Calculated properties

With r²SCAN, we obtain for Mo₂Cr₃B₄ [P2₁/c, #14] a nearest-neighbour spacing d(B–B) of 1.81 Å, a Cr–B nearest-neighbor distance of 2.13 Å and a Mo–B nearest-neighbor distance of 2.29 Å.
With r²SCAN, we obtain for ZrTaAu [P4/nmm, #129] a Ta NQCC (absolute value) of 1367 MHz and a highest Ta NQR frequency of 293 MHz.
With r2SCAN+rVV10, we obtain for Cs2MnSe2 [Ibam] an electron effective mass along the c axis of 0.39 mₑ, an electron effective mass along a of 0.41 mₑ and a b-axis electron effective mass of 0.42 mₑ.
Calculations on ScCo₄Ag [F-43m, #216] with r²SCAN yield a μ_Sc of -0.42 μB, a μ_Co of 1.84 μB and a μ_Ag of -0.05 μB.
With r²SCAN, we obtain for Zr₃Fe₈Si [R3m, #160] a nearest-neighbour spacing d(Fe–Fe) of 2.44 Å, a Fe–Si nearest-neighbor distance of 2.79 Å and a Zr–Fe nearest-neighbor distance of 2.81 Å.
With r²SCAN, we obtain for Ta₂V₃Ir [P6₃/mmc, #194] an ε′(633 nm) of 4.6 and an imaginary part of the relative permittivity at 633 nm of 36.
Calculations on C₈H₁₆ [P2₁/c, #14] with r2SCAN+rVV10 yield a C 2p orbital occupancy per atom of 3.3, a carbon 2p band centre (filled states only, valence band top at zero) of -3.28 eV, a H 1s orbital occupancy per atom of 0.8 and a hydrogen 1s band centre (filled states only, valence band top at zero) of -3.71 eV.
Calculations on Li₂Ti₆O₁₃ [C2/m, #12] with r²SCAN yield a single-crystal elastic constant C44 of 59.3 GPa, a single-crystal elastic constant C55 of 52.7 GPa, a single-crystal elastic constant C66 of 8.1 GPa, a single-crystal elastic constant C15 of 10.9 GPa, a single-crystal elastic constant C25 of 3.9 GPa and a single-crystal elastic constant C35 of 18.3 GPa.